Simulation summary

r²SCAN + Kubo-Greenwood on PBEsol geometries predicts that vacancies created by randomly removing C atoms in tungsten carbide in P-6m2, #187 (24% of C sites, equivalent to 11.8 per 100 total lattice sites, no thermal vibrations, isotropic average) (remark: not checked against measurements) has a residual resistivity of 171 μΩ cm and a residual resistivity per defect concentration of 15 μΩ cm per % of sites. rev-vdW-DF2 gives an adlayer of BH on Mo(110) (1.12 nm² cell) a work function (10.7 per nm²) of 5.40 eV, a mean Bader charge per adsorbate (10.7 per nm²) of -0.36 e, a work function (14.3 per nm²) of 5.25 eV, a mean Bader charge per adsorbate (14.3 per nm²) of -0.35 e, a work function (16.9 per nm²) of 5.17 eV and a mean Bader charge per adsorbate (16.9 per nm²) of -0.30 e. LDA predicts that magnesium and silicon co-doped AlN, rocksalt phase, at 25% and 25% of the cation sites, respectively (zero stress, one Al24Mg12Si12N48 special quasirandom structure (SQS)) (remark: not checked against measurements) has a lattice constant a of 4.031 Å. r2SCAN predicts that an O atom (bonded to 2 In and 1 Zn at 1.85 to 2.09 Å) in non-crystalline InGaZnO4 (sample 7, generated by quenching, no defect introduced) (remark: such values missed their lab check; a learned potential made the glass) has a quadrupole coupling C_Q of ¹⁷O of 3.60 MHz and a field-gradient asymmetry η of 0.59. HSE06-D3(BJ)//r²SCAN+rVV10 gives the reaction Mo(CO)6 → Mo(CO)5* + CO at a full inhibitor layer of 2,2,6,6-tetramethyl-3,5-heptanedione (enol) (bound by Hthd + NH2* → C11H19O2* + NH3; 1.7 per nm²) on amorphous Si3N4 with surface densities of 4.3 NH2 and 4.3 NH per nm² (surface cell area 1.16 nm²) (remark: not checked against measurements; from a constrained structure, not a true saddle; its edge-sharing tetrahedra may be unusually reactive; one patch of a glass that a learned potential made; the slab has a lower form) a transition-state energy (relative to the separated reactants) of 5.38 eV, an activation barrier (from the adsorbed state) of 5.83 eV and a shift of the transition-state energy by the inhibitor (inhibited less uninhibited surface, each at its best site) of 4.89 eV. CCSD(T)-corrected RPA+rSE//r²SCAN+rVV10 gives acetylacetone (enol) adsorbed on α-cristobalite SiO2(101) with 2.4 OSiMe3 and 2.4 OH per nm² (molecular adsorption, coverage 0.61 nm⁻²) (remark: not checked against measurements; distant slab atoms move, so it may depend on the cell's size; one of several forms of this termination; at best metastable, as a reacted form is lower in r2SCAN+rVV10) an adsorption energy (negative if bound) of -0.70 eV. r2SCAN predicts that ruthenium diffusion by exchange with a vacancy in tungsten in Pm-3n, #223 (occupying the W lattice site, associated with a missing W atom) (remark: not checked against measurements) has a migration barrier (in all three dimensions) of 3.24 eV, a top of the highest hop in which the guest moves (above the lowest guest-vacancy pair) of 3.20 eV and a solute-vacancy binding energy (positive if they attract) of 0.22 eV. r2SCAN gives niobium incorporated on the titanium sublattice in titanium disilicide in Fddd, #70 (Δμ_i ≤ 0 and vacancy E_f ≥ 0 as the only bounds on the rich limits, no limits from other compounds) (remark: not checked against measurements) a solution energy (Ti-rich, Nb from bulk Nb) of -0.08 eV and a solution energy (Si-rich, Nb from bulk Nb) of -1.67 eV. rev-vdW-DF2 predicts that CH3I adsorbed on the Cu (111) facet (remark: this method missed its lab check) has an adsorption energy (negative if bound) of -0.58 eV and a formation energy (against CH4(g), HI(g) and H2(g)) of 0.08 eV. rev-vdW-DF2 gives Ta(HN(CH3)2)(N(CH3)2)4(NH) adsorbed on N-terminated ε-TaN(10-11) a net Bader charge on the adsorbate of -0.57 e, a work function change on adsorption (one adsorbate per 1.96 nm²) of -1.36 eV and a highest harmonic wavenumber of the adsorbate of 3370 cm-1. CCSD(T)//ωB97X-D3(BJ) predicts that the gas-phase dissociation PtO(OH)2 → Pt(OH)2 + O (remark: not checked against measurements; some of this molecule's thresholds have a large triples correction; a ground state's spin is unsure) has a bond dissociation energy at 0 K of 3.25 eV. r²SCAN+rVV10//rev-vdW-DF2 gives the surface reaction CNH_ads → CN_ads + H_ads on single-crystal Ni(111) (remark: the same calculation in rev-vdW-DF2 missed its lab check) an activation barrier from the adsorbed reactant of 0.89 eV. rev-vdW-DF2 gives dissociation of adsorbed Ru(CH3NC(CH3)NCH2) into Ru* and CH3NC(CH3)NCH2* on Ru(10-15) (remark: this method puts whole depositions too far uphill) a reaction energy (each species adsorbed separately) of -0.03 eV. DD-r²SCAN predicts that carbon at an interstitial site in monoclinic hafnium oxide in P21/c, #14 (N↑ − N↓ equivalent to 0 μB at q = +4 and 1 μB at q = +3, higher-lying local minimum at q = +3) (remark: one charge is never the lowest (negative U); the host also self-traps holes; such values missed their lab check) has an emission width at 0 K (hole capture at charge +3) of 0.55 eV. vdW-DF2 predicts that SiMe3Cl adsorbed on bare NiSi(010), in the setting Pnma, whose b is the shortest axis (coverage 0.89 per nm², intact) (remark: not checked against measurements; the thin slab distorts; the surface is metastable, as it has a lower form; at best metastable, as a reacted form is lower in r2SCAN+rVV10) has an adsorption energy (negative if bound) of -0.39 eV. B2GP-PLYP-D3(BJ)//ωB97X-D3(BJ) predicts that the gas-phase ion-pair formation e⁻ + AlMe(SMe) → Al(SMe)⁺ + CH3⁻ + e⁻ (remark: not checked against measurements) has a thermochemical threshold energy at 0 K of 9.89 eV. r²SCAN molecular dynamics predicts that the recoil ejection of Br from the surface of dimerized Si(100) (2×1) carrying 3.4 Br atoms/nm² on former H sites of an adlayer of one H per dimer atom (1.18 nm² slab at 0 K, outermost Br with 1 bond to substrate Si, launched at 5.018 eV along the outward normal, single run) has a rise of the Br (at 16.19 fs) of 0.54 Å, a rise of the Br (at 31.59 fs) of 1.00 Å, a rise of the Br (at 53.59 fs) of 1.54 Å, a rise of the Br (at 77.79 fs) of 2.01 Å and a rise of the Br (at 110.79 fs) of 2.51 Å. ωB97X-D3(BJ) predicts that gaseous AuS (name: gold monosulfide) has a Au-S distance of 2.203 Å. LAK on r²SCAN geometries predicts that an O atom (bonded to 4 In; 3.92 Å from the defect) at interstitial H (charge -1; as H on metal; nearest metals In at 1.8 Å, In at 2.0 Å, In at 2.5 Å, In at 3.3 Å and In at 3.7 Å) in amorphous In2O3 (remark: such values missed their lab check; a learned potential made the glass; usually not the lowest form at this charge) has a quadrupole coupling C_Q of ¹⁷O of -2.43 MHz. r²SCAN + SOC + Boltzmann transport with a constant mean free path gives HfPdGa in P-62c (r2SCAN structure) (remark: the same calculation in r2SCAN missed its lab check; so anisotropic that a polycrystal's value can lie far from the mean) an ordinary weak-field Hall coefficient at 295 K (negative if electron-like) (field along a) of -3.55 ×10⁻¹⁰ m³/C, an ordinary weak-field Hall coefficient at 295 K (negative if electron-like) (field along c) of -13.8 ×10⁻¹⁰ m³/C and an ordinary weak-field Hall coefficient at 295 K (negative if electron-like) (averaged over directions) of -6.98 ×10⁻¹⁰ m³/C. r²SCAN+rVV10 gives a shorted metal/Al0.67Sc0.33N/metal structure ((0001)-oriented wurtzite film, Re(0001) electrodes) (8 cation planes thick, ordered alloy with zigzag chains of the rarer cation, hcp Re strained to fit the film, abrupt single-domain model, at the interface that the polarization points away from) (remark: not checked against measurements) an areal density of contacts from the film's Sc to the electrode's Re of 14.5 per nm², a shortest length of contacts from the film's Sc to the electrode's Re of 2.80 Å and a mean length of contacts from the film's Sc to the electrode's Re of 3.18 Å. harmonic transition-state theory on r²SCAN+rVV10//rev-vdW-DF2 predicts that Al(CH3)2Cl(a) → Al(CH3)Cl(a) + CH3(a), θ-CuAl2(001), Al termination (remark: the same calculation in rev-vdW-DF2 missed its lab check on barriers) has a log10 of the forward rate constant in s⁻¹ (200 °C) of 8.6, a log10 of the forward rate constant in s⁻¹ (300 °C) of 9.2, a log10 of the forward rate constant in s⁻¹ (400 °C) of 9.6, a log10 of the backward rate constant in s⁻¹ (300 °C, per site at unit coverages) of 9.2 and a log10 of the reaction probability per collision from the gas (300 °C) of 0.0. B2GP-PLYP-D3(BJ)//ωB97X-D3(BJ) gives loss of neutral HfCl3 on electron ionization of gaseous HfCl3(NiPr2) to leave a rearranged NiPr2⁺ cation and 2 free electrons (remark: not checked against measurements) a thermochemical threshold energy at 0 K of 9.54 eV. HSE06 on r²SCAN geometries predicts that an O atom (bonded to 4 In; 3.71 Å from the defect) at an O vacancy holding one H (charge -1; as H on metal; the missing O was bonded to 2 In and 2 Ga; nearest metals Ga at 2.0 Å, In at 2.1 Å, In at 2.2 Å, Ga at 2.2 Å and In at 3.5 Å) in amorphous multicomponent oxide with In, Ga and Zn cations in a mole ratio of 3:2:1 (remark: such values missed their lab check; a learned potential made the glass; metals trap two of the electrons, and in HSE06 such forms are almost never as stable as charge +1) has a quadrupole coupling C_Q of ¹⁷O of 3.54 MHz.